A thin (001)-oriented layer of AgBS2 (about 9 Å thick (on the ordered crystal's own axes), with Te for the outermost S) was studied in PBEsol, where its average nearest-neighbor distance ⟨dNN⟩ equals 2.028 angstrom, its distance between the outermost atomic planes equals 9.452 angstrom and its distance from a substituent to the closest unsubstituted atom of the slab equals 2.096 angstrom.
A neutral Al vacancy in Ti2FeAl3 (P63/mmc) (36-atom cell, from the pure elements) was studied in SOGGA (remark: doubtful: it includes the strain energy of another functional's geometry), where its E_f equals 2.75 eV.
Sc-site Sb (Sb_Sc) in NiAs-type ScTe (1 in 18) was studied in WC (remark: doubtful: it includes the strain energy of another functional's geometry), where its substitutional energy equals 3.66 eV.
Within PBEsol+D3, trigonal LaAg3Sb2(10-10) surface (P-3m1) (12.0 Å film) (remark: doubtful) is found to have a work function φ of 4.07 eV.
Within rVV10, a neutral missing Cu atom (v_Cu) (5-fold site) in tetragonal Sr2AgCu3P4 (P-4m2) (30-atom cell, from the pure elements) (remark: doubtful: it includes the strain energy of another functional's geometry) is found to have an E_f of 0.96 eV.
A thin (100)-oriented layer of Sr2Pd2Ga (about 10 Å thick (on the ordered crystal's own axes), with Ca for the outermost Sr) was studied in HSE06, where its DOS within ~0.2 eV of EF equals 0.414 states/eV per atom.
Within PBEsol, tetragonal PdNi2Zn3(110) surface (P4/mmm) (3.9 Å film) (remark: doubtful) is found to have a DOS within ~0.2 eV of EF of 0.487 states/eV per atom.
Within r²SCAN, I substituting for Br (site 1 of 2) in Sc4BBr3Cl2 (P-1) (1 in 9) is found to have a substitutional energy of 0.87 eV.
Cu-site Cd (Cd_Cu) in tetragonal LiLa2CuO2S2 (P-4m2) (1 in 4) was studied in MACE-MPA-0 (machine-learned potential), where its substitutional energy equals 0.59 eV.
Within N12, RhSbSe4 (C2/m) is found to have a hole eff. mass (directional harmonic avg.) of 0.349 m₀.
The (110) surface of Pt3Cu2 (P4/m) (4.3 Å film) was studied in PBEsol, where its work function φ equals 5.14 eV.
Within r²SCAN, a neutral Ca antisite on the Pd site (Ca_Pd) (site 1 of 3) in tetragonal Ca2Pd4Ga3Sb (P-4m2) (30-atom cell) is found to have a DOS within ~0.4 eV of EF of 0.418 states/eV per atom.
monoclinic ordered Al0.5In0.5Bi2Se4 (P2/m) was studied in PBEsol, where its volumetric mass density equals 7.363 g/cm3, its average nearest-neighbor distance ⟨dNN⟩ equals 2.728 angstrom, its lattice constant a equals 7.469 angstrom, its cell parameter along the b axis equals 3.938 angstrom, its unit-cell parameter c equals 12.34 angstrom and its interaxial angle β in the conventional cell equals 90.55 °.
A neutral missing P atom (v_P) (site 1 of 4) in rhombohedral ordered In0.625Ga0.375P0.5As0.5 (R3m) (48-atom cell) was studied in r²SCAN, where its mean radial shift ⟨Δr⟩ of the defect's first neighbours (negative if inward) equals -0.288 angstrom and its maximum host-atom displacement equals 0.363 angstrom.
Within HISS, Ge substituting for S in In2S3 (R-3c) (1 in 18) is found to have a calculated widest DOS gap near the Fermi level EF of 0.748 eV. Measurements on undoped In2S3 (β, I41/amd) find a band gap of 2.1 eV (indirect).
Within r2SCAN+SOC, orthorhombic Ta3WMo2 (Cmmm) is found to have a mean atomic volume of 16.7 Å3/atom.
Within r²SCAN, orthorhombic Ca2Pt3AlSi4 (C222) is found to have a DOS within ~0.4 eV of EF of 0.333 states/eV per atom.
orthorhombic SrScCuSeTe2(110) surface (Cmcm) (7.9 Å film) was studied in r²SCAN, where its conduction band minimum below the vacuum level equals 3.58 eV.
Within HSE06, the (101) surface of Mn4FeNi5 (P4/mmm) (10.7 Å film) is found to have a magnetic moment per atom of 2.38 Bohr magnetons per atom.
Within r²SCAN, a neutral Mg-on-Au antisite in Mg4Au2Sn (R-3m) (28-atom cell, from the pure elements) is found to have an E_f of 1.64 eV.
Within SevenNet-l3i5 (machine-learned potential), SrCaMgPSb (Cmc21) is found to have a formation energy from the elements of -1.00 eV atom⁻¹.
triclinic Sr2CrN3(001) surface (P-1) (6.0 Å film) was studied in r²SCAN, where its γ_surf equals 0.95 J m-2.
orthorhombic Au2Ag3Cu2(100) surface (Cmmm) (10.2 Å film) was studied in HSE06, where its work function φ equals 4.30 eV.
Within r²SCAN, the (11-20) surface of CoPt3 (R-3m) (13.6 Å film) is found to have a γ_surf of 2.14 J m-2.
Within PET-OMat-S (machine-learned potential), Mg2Ni10As3P (C2) is found to have a formation energy from the elements of -0.31 eV atom⁻¹.
Within HSE06, tetragonal Ta3Cr (P4/mmm) is found to have a C33 of 285.6 GPa, a C44 of 31.48 GPa, a Poisson's ratio (Hill) of 0.387, a polycrystalline longitudinal sound velocity of 4.338 km s⁻¹, a S-wave velocity of the polycrystalline material of 1.864 km s⁻¹ and a Debye temperature ΘD from the average sound velocity of 246.4 K.
Cd substituting for Sc in ScBi2InO6 (R3) (25% Cd) was studied in r²SCAN, where its lattice constant a equals 5.813 angstrom, its unit-cell parameter c equals 14.55 angstrom, its average bond length at the dopant site (6 nearest neighbors) equals 2.311 angstrom and its relative change in mean atomic volume equals 0.385 %.
Within mBEEF, La-site Hf (Hf_La) in tetragonal LaZnAl2Si (I4mm) (1 in 9) (remark: doubtful: it includes the strain energy of another functional's geometry) is found to have a substitutional energy of 2.74 eV.
The (110) surface of Y2Ni3 (Cmce) (8.8 Å film) was studied in MS0, where its work function φ equals 3.29 eV.
Within HSE06, a neutral Rh antisite on the Au site (Rh_Au) in tetragonal YRhAu2 (P4/mmm) (32-atom cell) (remark: doubtful) is found to have a DOS within ~0.4 eV of EF of 0.178 states/eV per atom.
A neutral Te antisite on the S site (Te_S) (site 2 of 2) in monoclinic Hf3S2SeTe3 (Cm) (27-atom cell) was studied in MS0, where its DOS within ~0.4 eV of EF equals 0.163 states/eV per atom.
Within rVV10, monoclinic PdZrWSe6 (Cm) (remark: without LO-TO splitting) is found to have a highest optical phonon frequency at Γ of 248 cm-1.